Within PBEsol, ZnTa<sub>2</sub>O<sub>6</sub> (zinc tantalate) (space group P4<sub>2</sub>/mnm) (+0.5% (100) biaxial strain) is found to have a median optical excitation energy of 6.229 eV, an energy relative to the unstrained structure of 0.415 meV/atom and an average of the two in-plane principal stresses (tension taken as positive) of 1.322 GPa.